crystal & symmetry & case & theory & remark & result \\
\hline
rhombohedral LaZnPN & R3m, #160 & - & HSEsol+SOC & - & average DOS within approximately ±0.2 eV of the Fermi level 0.629 states/eV per atom; mean magnitude of the group velocity on the Fermi surface 3.300 10⁵ m/s \\
hexagonal CaBi & P6$_{3}$/mmc, #194 & -1.6% (0001) biaxial strain & LDA & - & average DOS within approximately ±0.2 eV of the Fermi level 0.335 states/eV per atom; mean magnitude of the group velocity on the Fermi surface 7.930 10⁵ m/s; average in-plane normal stress (+ tensile, − compressive) -1.511 GPa \\
tetragonal WPd$_{4}$ & I4/mmm, #139 & - & LDA (VWN) & doubtful & average DOS within approximately ±0.2 eV of the Fermi level 1.019 states/eV per atom \\
hexagonal HfAuZn$_{4}$ & P6/mmm, #191 & - & HSE06 & - & average DOS within approximately ±0.2 eV of the Fermi level 0.297 states/eV per atom \\
orthorhombic TaRh$_{2}$ & Cmcm, #63 & - & HSE06 & - & average DOS within approximately ±0.2 eV of the Fermi level 0.429 states/eV per atom \\
tetragonal BaAgSn$_{3}$ & I4mm, #107 & at the lattice parameters of BaCuSn$_{3}$ & AM05 & - & average DOS within approximately ±0.2 eV of the Fermi level 0.235 states/eV per atom \\
hexagonal SrCuGe & P6$_{3}$/mmc, #194 & +1.6% (11$\bar{2}$0) biaxial strain & r2SCAN & - & average DOS within approximately ±0.2 eV of the Fermi level 0.671 states/eV per atom; E$_{strained}$ − E$_{unstrained}$ 3.375 meV/atom; average in-plane normal stress (+ tensile, − compressive) 1.454 GPa \\
ZnSe & Fm-3m & +1% biaxial strain in the (001) plane & r2SCAN & - & average DOS within approximately ±0.2 eV of the Fermi level 0.278 states/eV per atom; mean magnitude of the group velocity on the Fermi surface 4.095 10⁵ m/s; E$_{strained}$ − E$_{unstrained}$ 1.492 meV/atom; average in-plane normal stress (+ tensile, − compressive) 1.257 GPa \\